DFT results

r²SCAN+rVV10 predicts that anhydrous magnesium chloride (I-42d) has a density of 1.98 g/cm³ and a cohesive energy of 3.58 eV/atom. When MgCl2 (R-3m) is measured, the density is 2.33 g/cm³ (given as specific gravity) and the cohesive energy is 245.69 kcal/mol (single crystal, 0 K).

G0W0 from r²SCAN (with r²SCAN's spin-orbit coupling added) gives YAs2O4Cl (Amm2) a calculated least direct gap by G0W0 with spin-orbit coupling of 4.92 eV and a calculated excess of the least direct gap over the band gap by G0W0 with spin-orbit coupling of 0.56 eV.

r²SCAN+rVV10 predicts that GaBiCl6 (P1) has a formation energy of -1.28 eV per atom.

DFT (r2SCAN) predicts that BiAuO2 (C2/m) has a formation energy of -0.78 eV per atom.

DFT (r2SCAN) predicts that Sn3InNi2 (Fmm2) has a width of the hyperbolic range of photon energy of 0.00 eV, a chroma C* of 4, a lightness L* of 81, a redness a* of 4, a yellowness b* of 1 and a least plasma energy over polarisations of 5.12 eV.

DFT (PBE) gives Zr4Hf4N (P3m1) a density of 9.67 g/cm³, an energy above competing phases of 3 meV/atom, a cohesive energy of 6.60 eV/atom and a states at Fermi level of 0.66 per eV per atom.

PBEsol, for the best-conducting or the mean polarisation gives Sn4InBa (P6/mmm) (wavelength: 800, thickness: 10) an energy of the lowest plasmon for the best-conducting or the mean polarisation of 11.54 eV.

r²SCAN+D4 predicts that Mo2Hg3O8 (C2/m) has a volume of 17.4 Å³ per atom.

a constant relaxation time in r²SCAN with spin-orbit coupling predicts that SnSrH6 (R-3m) (temperature: 600, doping: 21) has a Seebeck coefficient with 10²¹ holes per cm³ at 600 K from the bands alone of 185 μV/K.

isotropic Eliashberg theory in r²SCAN predicts that NbPbS2 (P-6m2) has a superconducting temperature by isotropic Eliashberg theory in r2SCAN of 0.0 K.

r²SCAN+rVV10 gives AlKCs2Br6 (Fm-3m) a magnetic moment of 0.00 μB per atom.

r²SCAN+D4 gives Th(CN2)2 (I4/mmm) a density of 5.55 g/cm³ and an energy above competing phases of -120 meV/atom.

DFT (r2SCAN) gives V5Rb3O14 (P31m) a density of 3.37 g/cm³ and a cohesive energy of 5.49 eV/atom.

DFT (r2SCAN) predicts that barium squarate (P4/mcc) has a magnetic moment of 0.00 μB per atom.

DFT (r2SCAN) gives AlMgP8 (P-1) a magnetic moment of 0.00 μB per atom.

DFT (r2SCAN) predicts that PbCaS2 (I4_1/amd) has a density-of-states mass of the electrons of 0.89 mₑ, an electron mass in the lightest direction of 0.20 mₑ, an electron mass in the heaviest direction of 1.15 mₑ, an electrons' distance to the next band at their edge of 0.00 eV, a density-of-states mass of the holes of 1.72 mₑ and a hole mass in the lightest direction of 0.19 mₑ.